Simulation summary

At the optB88-vdW on rev-vdW-DF2 geometries level, an ordered monolayer of the phosphonic acid C12H24F3O3P (R-PO(OH)2 → RPO3H* + H*, R = 12,12,12-trifluorododecyl, H* on a surface anion) on bare ZnO(101̄0) in the wurtzite structure (remark: this kind of calculation missed its lab check; at one density or more, protons moved, so the layer isn't quite the equation's product) shows a most favourable monolayer density in terms of energy per molecule (of 2.39, 2.98 and 3.98) of 2.98 molecules/nm².